Pb$_2$Sn$_2$Se$_2$TeS (Cm) by LDA (remark: doubtful: it includes the strain energy of another functional's geometry) → E$_f$ -0.42 eV atom⁻¹
MgCu$_2$GeTe$_4$ (I$\bar{4}$2m), external pressure of 6 GPa by PBEsol (remark: without LO-TO splitting) → highest phonon wavenumber at q = 0 (without LO–TO splitting) 298 1/cm